the interface between Ti (0001) and NbO (110) was studied in r2SCAN+rVV10 (remark: this method failed its lab check), where its work of separation equals 4.25 J m⁻², its adhesion work (no more than twice the surface energy of the metal) equals 4.25 J m⁻² and its contact angle θ equals 40 °.
Fm-3m RbF (100) covered by Fddd SrN6 (011) was studied in r2SCAN+rVV10, where its work of separation equals 0.25 J m⁻², its minimum interfacial distance equals 2.37 Å and its interface dipole Δ equals 1.15 eV.
Within r2SCAN+rVV10, P-4m2 Ga2AsP (100) [zincblende (110)] covered by I4/mcm CoSn2 (100) (remark: this method failed a lab check: work of separation) is found to have a work of separation of 0.81 J m⁻².
Within r2SCAN+rVV10, P21/c La2SiO5 (100) covered by C2/c Ta2O5 (110) is found to have a work of separation of 1.48 J m⁻², a minimum interfacial distance of 2.04 Å and an interface dipole Δ of 1.48 eV.
the interface between NiAl (110) and CaO (110) was studied in r2SCAN+rVV10 (remark: this method failed a lab check: a work of adhesion's change between two substrates), where its work of separation equals 1.62 J m⁻², its adhesion work (no more than twice the surface energy of the metal) equals 1.62 J m⁻² and its contact angle θ equals 101 °.
Within r2SCAN+rVV10, C2/m In2Ge2O7(010) on R-3m Sb2Te2Se(0001) is found to have a work of separation of 0.47 J m⁻², a minimum interfacial distance of 2.94 Å and an interface dipole Δ of 0.90 eV.
the interface between Os (0001) and Ti-terminated PbTiO3 (100) was studied in r2SCAN+rVV10 (remark: this method failed a lab check: a work of adhesion's change between two substrates), where its work of separation equals 1.92 J m⁻², its adhesion work (no more than twice the surface energy of the metal) equals 1.92 J m⁻² and its contact angle θ equals 118 °.
P63mc InN (0001)A covered by Fm-3m Rb2TeCl6 (111) was studied in r2SCAN+rVV10, where its work of separation equals 0.86 J m⁻² and its minimum interfacial distance equals 2.82 Å.
P63/mmc Nb2AlC (0001) covered by Immm Ti3B4 (001) was studied in r2SCAN+rVV10, where its work of separation equals 3.61 J m⁻², its minimum interfacial distance equals 2.68 Å and its contact potential difference Φ(film) − Φ(substrate) equals -0.97 eV.
Within r2SCAN+rVV10, Fm-3m CeO2 (110) covered by Pnma Bi2S3 (100) is found to have a work of separation of 0.52 J m⁻², a minimum interfacial distance of 2.43 Å and an interface dipole Δ of 1.28 eV.
Within r2SCAN+rVV10, R-3m CdCl2(0001) on C2/c Nb2O5(111) is found to have a work of separation of 0.28 J m⁻², a minimum interfacial distance of 2.99 Å and an interface dipole Δ of -0.32 eV.
Within r2SCAN+rVV10, the interface between Ag (111) and 4H-structured SiC (10−10) (remark: this method failed its lab check) is found to have a work of separation of 2.05 J m⁻², an adhesion work (no more than twice the surface energy of the metal) of 2.05 J m⁻² and a contact angle θ of 49 °. Measurements on Ag on SiC find a work of adhesion of 0.232 J/m² (ceramic, 1283 K, liquid metal, carburated reaction-bonded SiC, sessile drop contact angle).
Fm-3m Mg2Si (111) covered by R-3m YOF (0001) was studied in r2SCAN+rVV10, where its work of separation equals 0.50 J m⁻², its minimum interfacial distance equals 2.07 Å and its interface dipole Δ equals -1.27 eV.
Within r2SCAN+rVV10, Pm-3m K3AuO (110) covered by F-43m CdS (110) is found to have a work of separation of 0.57 J m⁻², a minimum interfacial distance of 2.08 Å and an interface dipole Δ of 2.91 eV.
Fm-3m RbCl (100) covered by Fm-3m CrN (100) was studied in r2SCAN+rVV10, where its work of separation equals 0.39 J m⁻², its minimum interfacial distance equals 2.66 Å and its interface dipole Δ equals 1.01 eV.
Within r2SCAN+rVV10, I-42d CdSnP2(100) on F-43m CuBr(100), fit 2 is found to have a work of separation of 0.95 J m⁻², a minimum distance across the interface of 2.16 Å and an interface dipole Δ of -0.42 eV.
Ni(001) on AlF3(10−10) (rhombohedral trifluoride structure) was studied in r2SCAN+rVV10 (remark: this method failed a lab check: a work of adhesion's change between two substrates), where its work of separation equals 0.24 J m⁻², its adhesion work (no more than twice the surface energy of the metal) equals 0.24 J m⁻² and its contact angle θ equals 157 °.
Within r2SCAN+rVV10, C2/m AlNbO4 (001) covered by F-43m AlP (100) is found to have a work of separation of 0.88 J m⁻², a minimum interfacial distance of 1.83 Å and an interface dipole Δ of 1.85 eV.
Within r2SCAN+rVV10, F-43m ZnTe (110) covered by Fm-3m HfC (100) (remark: this method failed a lab check: work of separation) is found to have a work of separation of 0.61 J m⁻².
I41/a CaZnF4 (001) covered by Im-3m Ra (100) was studied in r2SCAN+rVV10 (remark: this method failed a lab check: work of separation), where its work of separation equals 0.65 J m⁻².
P6/mmm NbAu2(10-10) on Fm-3m NiSi2(110) was studied in r2SCAN+rVV10, where its work of separation equals 3.56 J m⁻², its minimum interfacial distance equals 2.45 Å and its contact potential difference Φ(film) − Φ(substrate) equals -0.61 eV.
I-42d CuGaS2 (110) covered by F-43m AlP (110) was studied in r2SCAN+rVV10, where its work of separation equals 1.89 J m⁻², its minimum distance across the interface equals 2.23 Å and its interface dipole Δ equals -0.06 eV.
the interface between Bi (0001) and C49-structured TiSi2 (111) was studied in r2SCAN+rVV10, where its work of separation equals 0.68 J m⁻², its adhesion work (no more than twice the surface energy of the metal) equals 0.62 J m⁻², its contact angle θ equals 0 ° and its equilibrium interfacial distance d0 equals 2.41 Å.
Within r2SCAN+rVV10, Pca21 ZrO2 (110) covered by R-3m KHoS2 (10-14) is found to have a work of separation of 1.07 J m⁻², a minimum interfacial distance of 2.06 Å and an interface dipole Δ of 0.12 eV.